[r2SCAN+U] cubic calcium titanium oxide (Ca₂TiO₄) (space group Fd3̄m, #227): computed least direct gap = 4.68 eV
[r²SCAN] Ti2In5 (space group P4/mbm): bulk modulus = 80 GPa
[rev-vdW-DF2] rhombohedral platinum selenide (PtSe) (space group R3̄m, #166): magnetic moment = 0.00 μB/atom
[r²SCAN] rhombohedral intermetallic Cu₄Zn₃Ga (space group R3̄m, #166): formation energy = -0.10 eV/atom